Simulation summary

PBE0 run on 2H-MoS2 (space group P6_3/mmc), Bi incorporated on the Mo sublattice, 1 of 8 replaced (remark: doubtful: the moment doesn't fit the electron count, so bands are partly filled on this k-mesh) finished: calculated HOMO-LUMO gap = 0.000 eV, net magnetic moment of the simulation cell (spin only) = 0.502 Bohr magnetons, maximum spin magnetic moment on a single atom = 0.122 Bohr magnetons
PBE0 run on ordered MgSe0.4Te0.6 (space group C2/m), neutral Te vacancy defect (site 2 of 2), 40-atom host supercell finished: calculated HOMO-LUMO gap = 0.979 eV, maximum spin magnetic moment on a single atom = 0.000 Bohr magnetons
r2SCAN+D3(BJ) run on ordered Cd0.25Hg0.75Te (space group Pmm2) finished: calculated HOMO-LUMO gap = 0.018 eV
PBE run on NaSbSe2 (space group R-3m), P incorporated on the Se sublattice, 1 of 32 replaced finished: calculated HOMO-LUMO gap = 0.000 eV
LDA run on ordered Sn0.2Si0.3Ge0.5 (space group Imm2), P incorporated on the Ge sublattice (next to 4 Si), P doping level: 20% finished: calculated HOMO-LUMO gap = 0.000 eV
PBE run on Ba-Sn compound Ba2Sn (space group Pnma), In incorporated on the Sn sublattice, 1 of 8 replaced finished: calculated HOMO-LUMO gap = 0.000 eV
LDA run on ordered PbS0.6Se0.2Te0.2 (space group R3m), Bi incorporated on the Pb sublattice (site 1 of 5), 1 of 20 replaced finished: calculated HOMO-LUMO gap = 0.000 eV
HSEsol run on barium calcium tungsten oxide (Ba2CaWO6) (space group I4/m), neutral interstitial F atom, 30-atom host supercell finished: calculated HOMO-LUMO gap = 3.125 eV, net magnetic moment of the simulation cell (spin only) = 1 Bohr magnetons, maximum spin magnetic moment on a single atom = 0.480 Bohr magnetons
LDA run on ordered In0.6Al0.4As (space group R3m), Pb incorporated on the In sublattice (site 2 of 3), 1 of 12 replaced finished: calculated HOMO-LUMO gap = 0.000 eV
r2SCAN run on MgZn3O4 (space group Cm), Mn substituting for Zn (site 1 of 3), under -2.4% of biaxial strain in the (11-20) plane, 1 in 12 finished: calculated HOMO-LUMO gap = 0.450 eV
HSE06 run on zircon-type YAsO4, neutral Y self-interstitial, 36-atom host supercell finished: calculated HOMO-LUMO gap = 1.095 eV, net magnetic moment of the simulation cell (spin only) = 0.998 Bohr magnetons, maximum spin magnetic moment on a single atom = 0.146 Bohr magnetons
HSE03 run on LiCuPO4 (space group P-1) finished: calculated HOMO-LUMO gap = 2.678 eV, maximum spin magnetic moment on a single atom = 0.775 Bohr magnetons
HSE06 run on ordered MoSe0.5Te1.5 (space group P-6m2), Cl incorporated on the Se sublattice, 1 of 6 replaced (remark: doubtful: the step to a band edge, which was taken from another method's bands, may not hold here) finished: calculated HOMO-LUMO gap = 0.000 eV
r2SCAN+rVV10 run on GeSb2SeTe3 (space group R3m), neutral Te vacancy defect (next to 6 Sb), -1.5% biaxial epitaxial strain on (0001) (ordered-phase indexing), 28-atom simulation cell finished: calculated HOMO-LUMO gap = 0.034 eV
HSE06 run on LuAl3N4 (space group P3m1), Cd substituting for Al (site 3 of 3), 8.33% Cd finished: calculated HOMO-LUMO gap = 0.000 eV
LDA run on SnGeSi10 (space group Cm), P incorporated on the Si sublattice (site 8 of 10), P doping level: 3.33% finished: calculated HOMO-LUMO gap = 0.000 eV